{"compound": "cubic Al2Pt", "space_group": "Fm-3m", "method": "RPBE on rescaled r²SCAN geometries", "remark": "not checked against measurements", "area-normalised bulk conductance in the ballistic limit ([1-10] direction, 300 K) [×10¹⁵ S/m²]": 0.865}